Relaxed structures from a DFT study of the reaction O-Zr(NMe2)3* + NH2 → O-Zr(NMe2)2(NMeCH2)* + NH3 (hydrogen abstraction by a radical; following O-H* + Zr(NMe2)4 → O-Zr(NMe2)3* + HNMe2; the grafted Zr is bonded to one O and one OH of the surface) on α-cristobalite SiO2(101) with 4.9 single silanols per nm²

They can include metastable forms and reference structures, such as a clean host or a free molecule. Learned potentials proposed many of the starting structures, and made any amorphous part.

A slab (C6H32N3O64Si32Zr, net moment 1 μB), relaxed in r2SCAN+rVV10 with the first 40 atoms held:
138
Lattice="12.8567 0 0 -2.0524 12.6918 0 0 0 27.5" pbc="T T F"
H 7.08 2.814 6
H 3.353 5.987 6
H -0.375 9.16 6
H 8.755 12.333 6
H 1.73 0.184 6.474
H 10.859 3.357 6.474
H 7.132 6.53 6.474
H 3.405 9.703 6.474
O 5.86 1.102 7.332
O 2.133 4.275 7.332
O 11.262 7.448 7.332
O 7.535 10.621 7.332
Si 6.589 2.542 7.355
Si 2.862 5.715 7.355
Si -0.866 8.888 7.355
Si 8.264 12.061 7.355
Si 2.254 0.295 7.843
O 9.267 0.518 7.773
Si 11.383 3.467 7.843
O 5.539 3.691 7.773
Si 7.656 6.64 7.843
O 1.812 6.864 7.773
Si 3.929 9.813 7.843
O 10.941 10.037 7.773
O 0 2.816 7.898
O 9.129 5.989 7.898
O 5.402 9.162 7.898
O 1.675 12.335 7.898
Si 5.232 0.017 8.345
O 2.383 1.84 8.29
Si 1.505 3.19 8.345
O 11.512 5.013 8.29
Si 10.634 6.363 8.345
O 7.785 8.186 8.29
Si 6.907 9.536 8.345
O 4.058 11.358 8.29
O 7.806 2.577 8.414
O 4.078 5.75 8.414
O 0.351 8.923 8.414
O 9.481 12.096 8.414
Si 9.1 1.72 8.845
Si 5.381 4.894 8.85
O 10.409 2.669 8.867
O 6.681 5.852 8.861
Si 1.651 8.066 8.856
O 2.955 9.017 8.863
Si 10.777 11.238 8.852
O -0.776 12.191 8.865
O 5.307 0.666 9.809
O 10.664 6.992 9.829
O 6.894 10.189 9.827
O 1.542 3.752 9.867
O 8.861 1.142 10.335
O 5.211 4.328 10.346
O 1.456 7.504 10.358
O 10.545 10.679 10.351
O 1.741 11.686 11.138
Si 4.545 0.424 11.203
O 9.233 5.284 11.226
O 5.487 8.489 11.241
O 0.053 2.138 11.328
Si 0.924 3.512 11.341
Si 10.004 6.709 11.267
Si 6.256 9.91 11.279
O 3.562 1.662 11.47
O 8.969 7.899 11.616
O -0.053 4.766 11.657
O 5.211 11.079 11.696
Si 9.354 1.321 11.86
Si 5.657 4.527 11.888
Si 1.928 7.745 11.893
Si 11.054 10.838 11.88
O -0.321 10.244 12.041
O 10.805 0.646 12.051
O 7.138 3.922 12.145
O 3.393 7.113 12.138
O 9.504 2.872 12.279
O 5.772 6.091 12.286
O 2.049 9.307 12.26
Si 1.212 10.7 12.336
O -1.734 12.389 12.344
O 5.697 0.451 12.363
Si 12.329 1.07 12.384
Si 8.69 4.267 12.373
O 11.161 6.713 12.395
Si 4.941 7.468 12.385
O 7.444 9.925 12.378
O 2.024 3.435 12.524
Si 8.746 9.038 12.744
Si 4.961 12.284 12.736
O 8.303 0.553 12.826
Si 3.421 2.614 12.8
O 4.601 3.743 12.801
Si -0.34 5.908 12.764
O 10.032 10.015 12.837
O 0.88 6.961 12.85
O 1.417 11.457 13.714
O 8.937 4.96 13.833
O 5.145 8.176 13.843
O 12.432 1.779 13.86
O 3.489 1.721 14.102
H 9.855 4.953 14.137
O -0.673 5.203 14.201
H 6.053 8.183 14.174
O 8.389 8.331 14.17
O 4.534 11.722 14.224
H 6.213 2.487 14.269
H 8.694 7.424 14.29
H -0.224 4.367 14.365
H 4.544 10.769 14.38
H 11.887 1.384 14.544
H -0.926 11.935 14.95
Zr 4.377 0.002 15.089
C 6.422 2.336 15.318
H 2.142 1.287 15.571
H 7.16 2.961 15.81
H 0.884 10.032 15.763
N 5.722 1.413 16.006
C -0.85 12.224 15.997
N 2.317 0.474 16.164
H 2.222 9.004 16.269
H -1.793 12.674 16.326
N 2.601 11.075 16.381
C 1.696 9.947 16.484
H -0.668 11.336 16.6
H 4.229 9.848 16.905
H 4.554 11.584 16.986
C 3.793 10.825 17.167
C 6.037 1.379 17.43
H 1.262 9.846 17.493
C 2.454 0.909 17.559
H 7.098 1.156 17.603
H 3.191 1.709 17.618
H 5.443 0.624 17.942
H 5.822 2.352 17.887
H 1.5 1.27 17.961
H 2.797 0.068 18.162
H 3.59 10.797 18.25

A slab (C6H32N3O64Si32Zr, net moment 1 μB), relaxed in r2SCAN+rVV10 with the first 40 atoms held:
138
Lattice="12.8567 0 0 -2.0524 12.6918 0 0 0 27.5" pbc="T T F"
H 7.08 2.814 6
H 3.353 5.987 6
H -0.375 9.16 6
H 8.755 12.333 6
H 1.73 0.184 6.474
H 10.859 3.357 6.474
H 7.132 6.53 6.474
H 3.405 9.703 6.474
O 5.86 1.102 7.332
O 2.133 4.275 7.332
O 11.262 7.448 7.332
O 7.535 10.621 7.332
Si 6.589 2.542 7.355
Si 2.862 5.715 7.355
Si -0.866 8.888 7.355
Si 8.264 12.061 7.355
Si 2.254 0.295 7.843
O 9.267 0.518 7.773
Si 11.383 3.467 7.843
O 5.539 3.691 7.773
Si 7.656 6.64 7.843
O 1.812 6.864 7.773
Si 3.929 9.813 7.843
O 10.941 10.037 7.773
O 0 2.816 7.898
O 9.129 5.989 7.898
O 5.402 9.162 7.898
O 1.675 12.335 7.898
Si 5.232 0.017 8.345
O 2.383 1.84 8.29
Si 1.505 3.19 8.345
O 11.512 5.013 8.29
Si 10.634 6.363 8.345
O 7.785 8.186 8.29
Si 6.907 9.536 8.345
O 4.058 11.358 8.29
O 7.806 2.577 8.414
O 4.078 5.75 8.414
O 0.351 8.923 8.414
O 9.481 12.096 8.414
Si 5.38 4.893 8.849
Si 9.105 1.718 8.855
O 10.407 2.675 8.865
O 6.681 5.85 8.863
Si 1.651 8.064 8.852
O 2.952 9.021 8.863
Si 10.778 11.237 8.853
O -0.776 12.193 8.864
O 5.224 0.673 9.822
O 1.52 3.817 9.83
O 10.659 7 9.825
O 6.932 10.196 9.816
O 5.202 4.319 10.347
O 1.478 7.466 10.343
O 10.565 10.659 10.345
O 8.917 1.147 10.359
O 9.224 5.322 11.245
O 5.473 8.518 11.195
O 1.71 11.717 11.224
Si 4.551 0.436 11.27
O 0.055 2.161 11.26
Si 0.848 3.575 11.272
Si 9.994 6.748 11.267
Si 6.261 9.931 11.251
O -0.162 4.795 11.598
O 8.963 7.946 11.599
O 5.23 11.12 11.611
O 3.567 1.657 11.652
Si 9.388 1.34 11.899
Si 5.678 4.55 11.877
Si 1.945 7.709 11.877
Si 11.067 10.849 11.875
O 7.141 3.929 12.144
O -0.323 10.225 12.077
O 10.857 0.729 12.151
O 5.811 6.12 12.233
O 3.42 7.108 12.157
O 2.056 9.276 12.214
O 9.501 2.902 12.292
Si 4.971 7.49 12.35
O -1.676 12.414 12.262
O 5.747 0.443 12.368
Si 12.408 1.102 12.388
O 1.994 3.597 12.41
Si 8.69 4.293 12.386
O 11.153 6.782 12.396
O 7.421 9.944 12.379
Si 1.215 10.657 12.364
Si -0.376 5.923 12.743
Si 8.74 9.078 12.737
Si 4.995 12.261 12.73
O 8.332 0.544 12.84
Si 3.348 2.795 12.795
O 4.613 3.806 12.831
O 0.894 6.921 12.829
O 10.015 10.064 12.831
O 8.916 4.99 13.845
O 5.241 8.197 13.799
O 1.481 11.303 13.792
O -0.224 1.766 13.86
H 6.163 8.177 14.097
H 0.671 1.705 14.22
H 9.821 4.947 14.184
O -0.717 5.212 14.17
O 8.37 8.357 14.155
O 4.626 11.537 14.165
O 3.082 2.168 14.261
H 8.731 7.476 14.306
H 4.921 10.623 14.283
H -0.299 4.364 14.351
H 5.944 1.501 14.596
H 3.89 2.08 14.838
H 1.782 8.701 15.225
H 3.301 7.795 15.301
H 2.075 0.143 15.578
C 5.589 1.651 15.61
Zr 2.421 11.394 15.571
C 2.651 8.481 15.857
H 5.945 2.535 16.133
H -1.199 11.668 16.101
N 3.347 9.705 16.218
N 5.22 0.554 16.334
C -0.285 12.194 16.413
H 5.233 8.827 16.575
H 2.275 7.955 16.746
N 0.775 11.269 16.766
C 4.494 9.477 17.065
H 1.506 0.161 17.254
H 4.984 10.422 17.31
H -0.479 9.844 17.692
C 5.021 0.811 17.756
H 4.186 1.502 17.926
C 0.426 10.437 17.89
H 4.21 8.987 18.008
H 1.241 9.75 18.12
H 5.924 1.25 18.194
H 2.746 12.575 18.286
H 0.223 11.038 18.79

A slab (C6H32N3O64Si32Zr, net moment 1 μB), relaxed in r2SCAN+rVV10 with the first 40 atoms held:
138
Lattice="12.8567 0 0 -2.0524 12.6918 0 0 0 27.5" pbc="T T F"
H 7.08 2.814 6
H 3.353 5.987 6
H -0.375 9.16 6
H 8.755 12.333 6
H 1.73 0.184 6.474
H 10.859 3.357 6.474
H 7.132 6.53 6.474
H 3.405 9.703 6.474
O 5.86 1.102 7.332
O 2.133 4.275 7.332
O 11.262 7.448 7.332
O 7.535 10.621 7.332
Si 6.589 2.542 7.355
Si 2.862 5.715 7.355
Si -0.866 8.888 7.355
Si 8.264 12.061 7.355
Si 2.254 0.295 7.843
O 9.267 0.518 7.773
Si 11.383 3.467 7.843
O 5.539 3.691 7.773
Si 7.656 6.64 7.843
O 1.812 6.864 7.773
Si 3.929 9.813 7.843
O 10.941 10.037 7.773
O 0 2.816 7.898
O 9.129 5.989 7.898
O 5.402 9.162 7.898
O 1.675 12.335 7.898
Si 5.232 0.017 8.345
O 2.383 1.84 8.29
Si 1.505 3.19 8.345
O 11.512 5.013 8.29
Si 10.634 6.363 8.345
O 7.785 8.186 8.29
Si 6.907 9.536 8.345
O 4.058 11.358 8.29
O 7.806 2.577 8.414
O 4.078 5.75 8.414
O 0.351 8.923 8.414
O 9.481 12.096 8.414
Si 9.102 1.719 8.848
O 10.409 2.67 8.866
Si 5.38 4.893 8.855
O 6.682 5.848 8.863
Si 1.65 8.065 8.853
O 2.954 9.018 8.863
Si 10.78 11.237 8.854
O -0.778 12.197 8.864
O 5.246 0.675 9.815
O 1.521 3.804 9.838
O 10.658 7 9.825
O 6.931 10.184 9.821
O 8.882 1.142 10.341
O 1.46 7.481 10.347
O 5.203 4.337 10.363
O 10.588 10.666 10.353
O 9.257 5.297 11.245
O 5.499 8.487 11.218
O 1.73 11.704 11.206
Si 4.564 0.424 11.254
O 0.071 2.177 11.317
Si 0.876 3.585 11.296
Si 9.999 6.737 11.268
Si 6.266 9.912 11.259
O 3.566 1.646 11.6
O -0.128 4.806 11.624
O 8.957 7.923 11.608
O 5.22 11.093 11.608
Si 9.378 1.314 11.87
Si 5.688 4.537 11.898
Si 1.945 7.723 11.877
Si 11.082 10.841 11.888
O 10.847 0.674 12.059
O 7.163 3.932 12.133
O 3.413 7.094 12.119
O -0.3 10.249 12.113
O 2.074 9.285 12.226
O 9.512 2.868 12.286
O 5.791 6.099 12.302
O -1.693 12.407 12.303
O 5.755 0.45 12.357
Si 12.374 1.086 12.37
O 2.034 3.596 12.424
Si 8.714 4.27 12.386
O 11.159 6.784 12.395
Si 4.954 7.476 12.37
O 7.431 9.939 12.381
Si 1.247 10.675 12.386
Si 8.743 9.062 12.743
Si 4.993 12.25 12.713
O 8.35 0.503 12.822
Si 3.378 2.752 12.772
O 4.647 3.743 12.844
Si -0.365 5.943 12.756
O 0.899 6.944 12.84
O 10.027 10.043 12.828
O -0.282 1.79 13.837
O 8.951 4.958 13.845
O 5.151 8.213 13.817
O 1.54 11.353 13.79
O 4.618 11.525 14.143
O 3.212 2.04 14.222
H 9.861 4.936 14.171
O -0.716 5.24 14.185
H 6.049 8.182 14.177
O 8.384 8.358 14.168
H 4.771 10.572 14.221
H 8.744 7.479 14.33
H 2.322 1.747 14.446
H -0.22 4.45 14.419
H 12.317 1.275 14.607
H -0.533 12.397 14.904
H 7.699 0.552 15.449
Zr 2.522 11.948 15.487
C 7.018 1.288 15.846
H 7.362 2.302 16.02
H 3.061 8.282 16.014
H 1.57 9.24 16.046
C -0.548 12.469 15.995
N 5.722 0.957 16.097
H 5.034 2.959 16.181
H 1.135 0.781 16.284
H -1.295 11.747 16.362
C 2.545 9.109 16.524
N 3.313 10.338 16.459
N 0.761 12.207 16.534
H 5.219 9.429 16.605
C 5.004 2.04 16.778
H 3.959 1.774 16.929
H 5.16 11.159 17.014
C 4.611 10.217 17.081
H 2.366 8.801 17.565
H 5.463 2.244 17.752
C 0.747 12.151 17.981
H 4.527 9.953 18.145
H 2.482 0.416 18.426
H 0.058 11.376 18.35
H 1.744 11.923 18.366

A slab (C6H32N3O64Si32Zr, net moment 1 μB), relaxed in r2SCAN+rVV10 with the first 40 atoms held:
138
Lattice="12.8567 0 0 -2.0524 12.6918 0 0 0 27.5" pbc="T T F"
H 7.08 2.814 6
H 3.353 5.987 6
H -0.375 9.16 6
H 8.755 12.333 6
H 1.73 0.184 6.474
H 10.859 3.357 6.474
H 7.132 6.53 6.474
H 3.405 9.703 6.474
O 5.86 1.102 7.332
O 2.133 4.275 7.332
O 11.262 7.448 7.332
O 7.535 10.621 7.332
Si 6.589 2.542 7.355
Si 2.862 5.715 7.355
Si -0.866 8.888 7.355
Si 8.264 12.061 7.355
Si 2.254 0.294 7.843
O 9.266 0.518 7.774
Si 11.383 3.467 7.843
O 5.539 3.691 7.774
Si 7.656 6.64 7.843
O 1.812 6.864 7.774
Si 3.929 9.813 7.843
O 10.942 10.037 7.774
O 0 2.816 7.898
O 9.129 5.989 7.898
O 5.402 9.162 7.898
O 1.675 12.335 7.898
Si 5.232 0.017 8.345
O 2.383 1.84 8.29
Si 1.505 3.19 8.345
O 11.512 5.013 8.29
Si 10.634 6.363 8.345
O 7.785 8.186 8.29
Si 6.907 9.536 8.345
O 4.058 11.358 8.29
O 7.806 2.577 8.414
O 4.078 5.75 8.414
O 0.351 8.923 8.414
O 9.48 12.096 8.414
Si 9.108 1.72 8.852
O 10.407 2.677 8.864
Si 5.378 4.891 8.851
O 6.679 5.849 8.863
Si 1.651 8.063 8.852
O 2.953 9.02 8.864
Si 10.78 11.238 8.853
O -0.776 12.194 8.864
O 5.23 0.682 9.815
O 1.525 3.835 9.82
O 10.661 7.004 9.823
O 6.904 10.183 9.828
O 5.199 4.298 10.342
O 1.466 7.467 10.342
O 10.577 10.662 10.349
O 8.943 1.146 10.357
O 0.082 2.169 11.249
O 9.191 5.352 11.237
O 1.737 11.704 11.213
Si 4.55 0.439 11.257
Si 0.859 3.592 11.264
Si 9.988 6.763 11.263
O 5.476 8.525 11.269
Si 6.263 9.937 11.286
O 3.549 1.644 11.635
O -0.167 4.798 11.589
O 8.975 7.975 11.595
O 5.247 11.135 11.674
Si 9.425 1.371 11.888
Si 5.671 4.521 11.875
Si 1.941 7.696 11.874
Si 11.085 10.859 11.876
O 7.142 3.907 12.14
O 3.409 7.075 12.135
O -0.305 10.235 12.084
O 10.887 0.761 12.173
O 5.802 6.091 12.218
O 2.065 9.262 12.218
O 9.531 2.938 12.258
O -1.653 12.425 12.256
O 5.747 0.467 12.353
Si 12.446 1.121 12.39
O 2.011 3.628 12.392
Si 8.684 4.307 12.373
O 11.142 6.777 12.397
Si 4.956 7.455 12.377
O 7.442 9.964 12.395
Si 1.24 10.65 12.356
Si -0.385 5.919 12.739
Si 8.76 9.094 12.747
Si 5.014 12.324 12.737
O 8.357 0.596 12.833
Si 3.332 2.774 12.791
O 4.618 3.762 12.833
O 0.883 6.92 12.828
O 10.035 10.082 12.839
O 8.907 4.989 13.84
O 1.522 11.311 13.779
O -0.152 1.788 13.856
O 5.165 8.08 13.863
H 0.769 1.786 14.16
O 2.991 2.13 14.224
H 9.816 4.955 14.17
O -0.725 5.197 14.161
H 6.078 8.184 14.166
O 8.414 8.367 14.165
O 4.617 11.747 14.227
H -0.318 4.34 14.328
H 8.745 7.472 14.293
H 6.358 1.63 14.453
H 5.188 11.116 14.71
H 3.707 1.691 14.804
H -0.379 12.362 15.213
C 6.009 1.922 15.44
H 5.727 2.982 15.375
Zr 2.477 11.734 15.488
H 3.685 8.291 15.693
N 4.865 1.116 15.873
H 2.09 9.041 15.882
H 6.85 1.849 16.142
H -1.187 11.17 16.239
C -0.446 11.982 16.235
C 3.093 8.964 16.318
N 3.712 10.288 16.401
C 5.026 10.315 16.728
N 0.85 11.52 16.699
H 1.214 0.098 16.871
H 4.02 2.763 16.906
H 5.54 9.402 17.01
H 5.485 11.269 16.959
C 4.317 1.722 17.092
H 2.979 8.528 17.316
H 3.444 1.171 17.438
H 5.06 1.736 17.901
C 0.779 10.988 18.041
H 0.072 10.148 18.103
H 1.759 10.636 18.367
H 0.437 11.749 18.759
